Calculated properties

We ran CCSD(T) embedded in MP2 on CH3SeH/Ge(100) (Ge–Ge dimer site, strain ε = −2%) and found that its binding energy of the intact molecule is 0.871 eV, its barrier to moving the hydrogen is 0.142 eV, its binding energy of the split molecule is 2.51 eV and its energy released on splitting is 1.64 eV. When CH3SH on a Ge–Ge dimer of Si(100) at +1% strain is calculated with CCSD(T) embedded in MP2, the binding energy of the intact molecule is 0.861 eV, the barrier to moving the hydrogen is 0.268 eV, the binding energy of the split molecule is 2.39 eV and the energy released on splitting is 1.53 eV.